intermetallic Ni10HgAu [C2/m], shear strain of +2.25% between the [010] and [100] directions
functional: DFT-r2SCAN
remark: doubtful
energy relative to the unstrained cell: 2.149 meV/atom
shear stress: 2.556 GPa

LiTaO2 [P63/mmc]
functional: DFT-PBEsol
static dielectric constant: 13.9

samarium copper germanide SmCuGe [P4/nmm]
functional: PET-OMat-S (machine-learned potential)
remark: not the ground state
elastic constant C44: 45.09 GPa
Poisson's ratio (Hill average): 0.259
longitudinal speed of sound in a polycrystal: 4.327 km/s
transverse speed of sound in a polycrystal: 2.466 km/s
elastic Debye temperature: 300.1 K

ScICl [P-1]
functional: rev-vdW-DF2
remark: doubtful: a label or description may not fit the structure that was computed
formation energy: -1.76 eV/atom